Simulation summary

With HSE06-D3(BJ) on r2SCAN+rVV10 geometries, we obtain for a single Cl2 molecule on freestanding graphene with a pore formed by removing one six-carbon ring and capping each of the 6 edge atoms with one H (remark: r2SCAN+rVV10 missed its lab check on the few such cases measured; the molecule can also react with the sheet) an adsorption energy (in its physisorption well, negative if bound) of -0.240 eV. Calculations on AlMe3 adsorbed on aminated monoclinic HfO2(001), with 3.8 bridging NH2 and 3.8 bridging OH per nm² (coverage 0.95 per nm², intact) with HSE06-D3//r2SCAN+rVV10 (remark: not checked against measurements; the surface is metastable, as it has a lower form) yield an adsorption energy (against half a free Al2Me6 molecule) of -1.21 eV. Calculations on the reaction GaH(g) → GaH* (adsorption of a growth species) on H-covered AlN(000-1) (H on three top atoms in four, 1.00 nm² cell) with HSE06-D3(BJ)//r2SCAN+rVV10 (remark: not checked against measurements) yield an adsorption energy (negative if bound) of -1.63 eV. Calculations on AlMe2Cl adsorbed on Si(111), with one CH3 on each top Si atom (undissociated, 0.87 molecules/nm²) with HSE06-D3//r2SCAN+rVV10 (remark: not checked against measurements) yield an adsorption energy (against half a free [AlMe2Cl]2 molecule) of 0.19 eV. Calculations on a single CH4 molecule on pristine unsupported hexagonal BL SiO2 with RPBE-D3(0) on r2SCAN+rVV10 geometries (remark: r2SCAN+rVV10 missed its lab check on the few such cases measured) yield an adsorption energy (in its physisorption well, negative if bound) of -0.131 eV and an energy relative to the free gas (in its well within the opening) of 0.487 eV. With RPBE-D3//r2SCAN+rVV10, we obtain for AlMe2Cl adsorbed on GaN(0001), with OH on three in four of the top Ga atoms and H2O on the rest (undissociated, 0.95 molecules/nm²) (remark: not checked against measurements; the slab has an unscreened polarization field; the surface is metastable, as it has a lower form) an adsorption energy (against half a free [AlMe2Cl]2 molecule) of -0.76 eV. With rev-vdW-DF2//r2SCAN+rVV10, we obtain for AlMe3 adsorbed on β-Si3N4(0001) with 6.0 OH and 6.0 NH per nm² (coverage 0.67 per nm², intact) (remark: not checked against measurements; the surface is metastable, as it has a lower form) an adsorption energy (against half a free Al2Me6 molecule) of -0.54 eV.